Computed values

With PBEsol, we obtain for NbMoW [P-3m1] (remark: doubtful: it includes the strain energy of another functional's geometry) an energy of mixing ΔE_mix (reference states: NbMo2 and NbW2, both in space group P-3m1) of -1.764 meV/atom.